First-principles data

Ni₃CoFeCe [P6̄m2] by r2SCAN meta-GGA → density 8.63 g/cm³, energy above competing phases 154 meV/atom, cohesive energy 4.69 eV/atom, states at Fermi level 1.20 per eV per atom
SnWO4 [P213] by r2SCAN+U → density 6.09 g/cm³